Computed values

cleavage of oxygen from surface-bound OSiO, with SiO and O both staying adsorbed, on θ-CuAl2(001) terminated by aluminum by harmonic transition-state theory on RPBE//rev-vdW-DF2 → log10 of the reverse rate coefficient in s⁻¹ per surface site at 300 °C, for unit coverages of the reacting species 5.7
W(110) (clean surface), surface W atom (bonded to H and 10 W; level with the adsorbate-free surface's top heavy atom; one of 3 alike) beside reacted Ta(NMe2)5 (split into C8H24N4Ta (on W) and C2H6N (on W)), coverage 0.88 per nm² by r2SCAN on r2SCAN+rVV10 geometries (remark: other products may be lower) → ground-state partial charge on W from Bader analysis -0.03 e, Bader charge of W with the core hole (hole charge included) -0.60 e, peak-to-peak variation of the initial-state tungsten 4f7/2 shift among like atoms 0.07 eV
interstitial H in amorphous InGaZnO4 of low density (5.24 g/cm³), 168-atom sample no. 7 by HSE06 + transition-state theory with r2SCAN prefactors (remark: a learned potential made the glass; the activation energy is too high, to judge by measurements) → trap-limited defect diffusivity at 100 °C as log10(D in cm²/s), E_F at the CBM, trapping in charge state -1 -17.0, trap-limited defect diffusivity at 200 °C as log10(D in cm²/s), E_F at the CBM, trapping in charge state -1 -13.8, trap-limited defect diffusivity at 300 °C as log10(D in cm²/s), E_F at the CBM, trapping in charge state -1 -11.8, trap-limited defect diffusivity at 400 °C as log10(D in cm²/s), E_F at the CBM, trapping in charge state -1 -10.3
ligand-exchange equilibrium [Ru(H2O)6]³⁺ + CO3²⁻ ⇄ [Ru(HCO3)(OH)(H2O)4]⁺ + H2O in aqueous medium, ligand, in any protonation state: carbonate by r2SCAN-D4/SMD//B3LYP-D4 with no outer waters (remark: the same calculation in ωB97M-V/SMD missed its lab check; the method's mean absolute error on like measurements is 8.8 log units) → log K for binding at 25 °C 38.0
clean (110)-oriented RuAl surface, surface Ru atom (bonded to H, 6 Al and 4 Ru, and to C of the adsorbate; 0.1 Å above the adsorbate-free surface's top heavy atom) beside reacted ZnEt2 (split into C2H5Zn (on Ru) and C2H5 (on Ru)), coverage 1.00 per nm² by PBEsol ΔSCF on r2SCAN+rVV10 geometries (remark: its lab check passed, but had no case like this; other products may be lower) → Ru 3d5/2 relative binding energy (substrate line set to zero) 0.08 eV
Si(001)-(2×1)-H surface with the in-plane lattice strained +3.0% from its unstrained value, reaction SiCl2(g) + H* → SiHCl2* (insertion in a surface bond) at a surface Si atom, 2.51 nm² cell by transition-state theory on HSE06-D3(BJ)//r2SCAN+rVV10 (remark: not checked against measurements) → decadic logarithm of the rate per available site in 1/s, from the gas phase over the barrier, at 1 Torr and 400 °C 2.5, decadic logarithm of the rate per available site in 1/s, from the gas phase over the barrier, at 1 Torr and 600 °C 2.3, decadic logarithm of the rate per available site in 1/s, from the gas phase over the barrier, at 1 Torr and 800 °C 2.3, decadic logarithm of the rate per available site in 1/s, from the gas phase over the barrier, at 1 Torr and 1000 °C 2.3, common logarithm of the rate constant in s⁻¹ for the adsorbed reactant to cross the barrier at 400 °C 6.6, common logarithm of the rate constant in s⁻¹ for the adsorbed reactant to cross the barrier at 600 °C 7.9
reaction Rh(EtCp)(chd)* → Rh(EtCp)* + chd* on Rh(111), chd: 1,3-cyclohexadiene by harmonic transition-state theory on optB88-vdW//rev-vdW-DF2 (remark: the same calculation in rev-vdW-DF2 missed its lab check on barriers; a much lower path may exist; DFT didn't follow the whole path) → log10 of the forward rate coefficient in s⁻¹ at 200 °C -7.5, log10 of the forward rate coefficient in s⁻¹ at 300 °C -3.9, log10 of the forward rate coefficient in s⁻¹ at 400 °C -1.4, log10 of the reverse rate coefficient in s⁻¹ per surface site at 300 °C, for unit coverages of the reacting species -22.1, log10 of the reactive sticking probability at 300 °C -8.3
Hf2PbC MAX phase, r2SCAN structure by HSE06 + Boltzmann transport with a constant mean free path (remark: not checked against measurements) → three-axis average of the transverse orbital MR at a field-mean free path product of 100 T nm 1.5 %, three-axis average of the transverse orbital MR at a field-mean free path product of 1000 T nm 39 %, longitudinal orbital magnetoresistance Δρ/ρ at Bℓ = 100 T nm, averaged over three axes 0.78 %, longitudinal orbital magnetoresistance Δρ/ρ at Bℓ = 1000 T nm, averaged over three axes 12 %
Ti-doped t-ZrO2 (P42/nmc, 6.25% Ti on cation sites), clamped to the polar phase's (111) plane at -1% biaxial strain, in its own lowest orientation, one quasi-random Zr30Ti2O64 cell by HSE06 on r2SCAN+rVV10 geometries (remark: the same calculation in r2SCAN+rVV10 missed its lab check) → energy relative to the polar orthorhombic Pca2_1 film 12.3 meV per formula unit
gas-phase reaction WHF5 → WF5 + H by a collision-limit estimate on ωB97M-V//PBE0-D3(BJ) (remark: not checked against measurements) → log10 of an upper bound on the high-pressure rate constant in s⁻¹ at 200 °C -4.1, log10 of an upper bound on the high-pressure rate constant in s⁻¹ at 300 °C -0.4, log10 of an upper bound on the high-pressure rate constant in s⁻¹ at 400 °C 2.3
interstitial O in amorphous In-Ga-Zn oxide (In:Ga:Zn = 1:3:2), at a site where it rests at charge 0 as a peroxide ion, with O bonded to Ga at 1.92 Å, Zn at 2.12 Å, and O bonded to Ga at 1.89 Å, Zn at 2.00 Å by HSE06 (remark: a learned potential made the glass; not checked against measurements, and a related check on crystals missed; a single hole may be bound too weakly; one site in one model) → effective correlation energy U_eff -0.76 eV
S on Zr's site in free-standing monolayer 1T-ZrS2 by HSE06 (remark: an unsure charge correction; such values missed their lab check) → (2+/0) CTL above the VBM 0.28 eV, (2+/0) CTL below the CBM 1.77 eV, absolute (+2/0) transition level (vacuum level = 0) -6.83 eV
amorphous Al2O3 with 7.2 OH per nm², reaction [C6H6N]* + WF6 → F* + [C6H6N]WF5 at a full inhibitor layer of aniline (bound by aniline + OH* → C6H6N* + H2O; 4.5 per nm²), 1.11 nm² cell, gas at 10 Pa by transition-state theory on optB88-vdW//r2SCAN+rVV10 (remark: not checked against measurements; from a constrained structure, not a true saddle; one patch of a glass that a learned potential made; the slab has a lower form; the top may be a constrained point on the way into the layer; with estimated vibrations) → log10 of the net rate per site in s⁻¹ at 250 °C, for this reaction in the absence of competing ones -14.1, log10 of the net rate per site in s⁻¹ at 400 °C, for this reaction in the absence of competing ones -11.1, log10 of the net rate per site in s⁻¹ at 550 °C, for this reaction in the absence of competing ones -9.1
clean (-111) facet of monoclinic ZrO2, reaction Hf(NMe2)3* → Hf(NMe2)2* + NMe2* (further dissociation; following Hf(NMe2)4 → Hf(NMe2)3* + NMe2*; the grafted Hf is bonded to three O of the surface), 1.33 nm² cell by ωB97M-V//r2SCAN+rVV10 (remark: not checked against measurements) → reaction energy 1.36 eV
pristine, atomically flat bcc Mo(211), 146 Å² surface cell by LAK + Boltzmann transport (remark: the same calculation in r2SCAN missed its lab check) → non-specularity 1 − p of electron scattering (0 if specular) 0.364, ⟨Δρ·d⟩ per surface, average over current directions, thick film 4.32 μΩ cm nm, one surface's contribution to (ρ − ρ_0)d in a thick film with current along [1-1-1] 3.60 μΩ cm nm, one surface's contribution to (ρ − ρ_0)d in a thick film with current along [01-1] 5.03 μΩ cm nm, pre-relaxation diffuseness 1 - p of electron scattering (0 if perfectly specular) 0.396, fully diffuse value of one surface's contribution to (ρ − ρ_0)d in a thick film 11.86 μΩ cm nm
bare Mo(110) versus amorphous SiO2 with 4.1 OH per nm², initial uptake of MoOF4 after the inhibitor aniline (100 Pa; a layer with a one-molecule gap in each cell wherever it stays), precursor at 10 Pa by transition-state theory on optB88-vdW//r2SCAN+rVV10 (no better than guessing on published processes) (remark: r2SCAN+rVV10 missed its lab check on sticking probabilities; first steps on ideal surfaces, not a film's selectivity; one patch of a glass that a learned potential made; the slab has a lower form; this approach missed its lab check on selectivity; uptake on Mo(110) may be too high) → orders of magnitude by which uptake on Mo(110) is faster than on SiO2 at 250 °C 0.1, orders of magnitude by which uptake on Mo(110) is faster than on SiO2 at 400 °C 0.8, orders of magnitude by which uptake on Mo(110) is faster than on SiO2 at 550 °C 1.5
individual copper adatom on a two-monolayer pseudomorphic niobium film on Ta(110) by r2SCAN+rVV10 (remark: not checked against measurements; the added element's arrangement is assumed) → hopping barrier along the easiest diffusion direction 0.262 eV
the gas-phase dissociative ionization e⁻ + ScOCl → ScCl⁺ + O + 2 e⁻ by B2GP-PLYP-D3(BJ)//ωB97X-D3(BJ) (remark: not checked against measurements) → 0 K thermochemical threshold energy 13.68 eV
Al2O3 on As-terminated GaAs(001), O atom (bonded to 3 Al at 1.78 to 1.93 Å; 2.6 Å into the amorphous Al2O3 from the interface) in a stack by HSE06 (remark: one small model of the interface) → IAO partial charge on O in the ground state -0.90 e
amorphous In-Ga-Zn oxide (In:Ga:Zn = 2:1:1), O atom (bonded to 2 In and 1 Ga; 3.44 Å from the defect) at an O vacancy holding one H (charge +1; as H on metal; the missing O was bonded to 3 In and 1 Ga; nearest metals In at 2.0 Å, Ga at 2.0 Å, In at 2.7 Å, In at 3.3 Å and Ga at 3.6 Å) by r2SCAN (remark: such values missed their lab check; a learned potential made the glass) → ¹⁷O C_Q 4.71 MHz, quadrupolar asymmetry parameter η_Q 0.55
RuTi [Pm-3m], slip by 1/2[1-11] on (110) by RPBE on r2SCAN geometries (remark: not checked against measurements) → unstable SFE with both in-plane and out-of-plane relaxation 1468 mJ/m²
Rh6Sn5B2 [P-62m], r2SCAN structure by PBEsol + Boltzmann transport with a constant mean free path (remark: the same calculation in r2SCAN missed its lab check) → weak-field ordinary Hall coefficient at 295 K with the magnetic field along the a axis 3.23 ×10⁻¹⁰ m³/C, R_H (ordinary, B → 0, B ∥ c, T = 295 K, negative if electron-like) -1.59 ×10⁻¹⁰ m³/C, 295 K ordinary Hall coeff. (low field, avg. over directions, − for electrons, + for holes) 1.62 ×10⁻¹⁰ m³/C
MeCHO adsorbed on bare RuO2(110), coverage 0.85 per nm², intact by vdW-DF2 → shortest O(adsorbate)-Ru(surface) bond length 1.99 Å
interstitial H in amorphous In-Ga oxide (In:Ga = 1:5), 180-atom sample no. 2 by HSE06 (relaxed in HSE06) + transition-state theory with r2SCAN prefactors (remark: a learned potential made the glass; the activation energy is too high, to judge by measurements) → log10 of the defect diffusivity in cm²/s, charge +1, 100 °C -19.5, log10 of the defect diffusivity in cm²/s, charge +1, 200 °C -15.9, log10 of the defect diffusivity in cm²/s, charge +1, 300 °C -13.5, log10 of the defect diffusivity in cm²/s, charge +1, 400 °C -11.9